DFT results

Crystal & Symmetry & System & Method & Remark & Result \\
\hline
Ge$_{4}$Se$_{3}$S & P$\bar{1}$ & As dopant on a Se site, an ordered alloy, on the 2i site with 3 Ge neighbours at a mean 2.57 Å, in the growth that favours it most, with chemical potentials relative to the elements of -0.16 eV for As and -0.48 eV for Se & r2SCAN+rVV10 with HSE06 band edges & not checked against measurements & formation energy with Fermi level at valence band top (charge +1) 1.26 eV; formation energy with Fermi level at valence band top (charge 0) 1.21 eV; formation energy with Fermi level at valence band top (charge -1) 1.27 eV; formation energy with Fermi level in mid gap 0.54 eV \\
amorphous InZnO_x (In/Zn = 1/3) & - & Zn atom (bonded to 5 O at 2.04 to 2.17 Å), defect-free, quenched sample 3 & r2SCAN with semicore states & such values missed their lab check; a learned potential made the glass & quadrupole coupling C_Q of ⁶⁷Zn 17.4 MHz \\
cadmium(II) telluride & F$\bar{4}$3m & intrinsic SF on (111), with 2×10²⁰ free holes per cm³ & HSE06 on r2SCAN geometries & not checked against measurements & fault energy 9.1 mJ/m² \\
rutile germanium oxide & P4$_{2}$/mnm & Cl dopant on an O site, charge +1, no free-carrier scattering, 1e20 defects/cm³ & r2SCAN + T-matrix and Boltzmann transport & this method missed its lab check on dopants that give free carriers; the defect's scattering is probably a little low; rough, as an atom is too loosely held to be harmonic & mean phonon-defect scattering rate from the force-constant change alone (1.5 THz) 3.1 ns⁻¹; mean phonon-defect scattering rate from the force-constant change alone (2 THz) 11 ns⁻¹; mean phonon-defect scattering rate from the force-constant change alone (3 THz) 130 ns⁻¹; mean phonon-defect scattering rate from the force-constant change alone (4 THz) 17 ns⁻¹; mean phonon-defect scattering rate from the force-constant change alone (6 THz) 59 ns⁻¹; mean phonon-defect scattering rate from the force-constant change alone (8 THz) 53 ns⁻¹ \\
H atom transfer from adsorbed Si$_{2}$H$_{6}$ to the Si-terminated Mo$_{3}$Si(110) surface, leaving SiH$_{3}$SiH$_{2}$* & - & - & harmonic transition-state theory on rev-vdW-DF2 & this method missed its lab check on barriers; the barrier may be too low, as DFT didn't follow the whole path & log10 of the reaction probability per collision from the gas (300 °C) 0.0 \\
amorphous HfO2 with 6.7 F per nm² & - & etch step *HfF4 + HCl(g) → *HfF4-Cl + H (on 1 O) (HCl splitting its H-Cl bond), at a site where one Hf atom starts bonded to O at 1.96, O at 2.03, O at 2.03, F at 2.16, F at 2.18, F at 2.25, F at 2.43 Å, 1.19 nm² cell & RPBE//r2SCAN+rVV10 & not checked against measurements; a barrierless path may exist; a higher saddle may lie on the way; one patch of a glass that a learned potential made; one site of one small amorphous model; other bonds change too; the product isn't quite the equation's; the saddle covers only a later part of the step; the saddle covers only part of the step; the saddle may be that of another motion; the surface is metastable, as it has a lower form & reverse barrier 0.49 eV \\
non-crystalline In–Ga–Zn oxide with [In]:[Ga]:[Zn] = 4:2:3 & - & O atom (bonded to 2 In and 1 Ga; to 2 In, 1 Ga and 1 Zn without the defect; 2.77 Å from the defect) at an O vacancy holding one H (charge -1; as H on metal; the missing O was bonded to 1 In, 1 Ga and 2 Zn; nearest metals Ga at 1.7 Å, Zn at 2.1 Å, In at 2.5 Å, Zn at 2.9 Å and Zn at 3.5 Å) & HSE06 on r2SCAN geometries & such values missed their lab check; a learned potential made the glass; it may ionize in a larger cell; metals trap two of the electrons, and in HSE06 such forms are almost never as stable as charge +1 & quadrupole coupling C_Q of ¹⁷O 5.63 MHz \\
clean Au(111) & - & ordered monolayer of the thiol C11H25NS (R-SH → RS* + ½ H2, R = 11-aminoundecyl), 5.49 molecules per nm², 2 per cell & r2SCAN+rVV10 on rev-vdW-DF2 geometries & this kind of calculation missed its lab check; without the metal adatoms that real thiolates bind; such changes were mostly too negative; without the herringbone reconstruction & change in work function on coating -0.62 eV \\
reaction TiCpCl3* + H* → TiCl3* + CpH* on Al-terminated γ-TiAl(110) & - & - & rev-vdW-DF2 & this method puts whole depositions too far uphill & reaction energy (each species adsorbed separately) 0.26 eV \\
a shorted capacitor of wurtzite GaN (0001) between O-ended RuO2(101) electrodes & - & 8 cation planes thick, rutile RuO2 strained to fit the film, single domain, planes counted from the interface that the polarization points away from & r2SCAN+rVV10 & not checked against measurements; the electrode is strained by up to 5.2%; an electrode reconstructed; an interface reacted & mean cation Bader charge in cation plane 1 1.67 e; mean cation Bader charge in cation plane 2 1.62 e; mean cation Bader charge in cation plane 3 1.62 e; mean cation Bader charge in cation plane 4 1.62 e; mean cation Bader charge in cation plane 5 1.62 e; mean cation Bader charge in cation plane 6 1.62 e \\
monoclinic ZrO2 & P21/c & interstitial O, charge +2, C1 symmetry & PBEsol at r2SCAN's lattice & - & mean distance from O to 2 O neighbours (for the defect's O) 1.480 Å \\
the gas-phase dissociative electron attachment e⁻ + BEtCl → BCl + C2H5⁻ & - & - & r2SCAN-D4//ωB97X-D3(BJ) & not checked against measurements & thermochemical threshold energy at 0 K 3.25 eV \\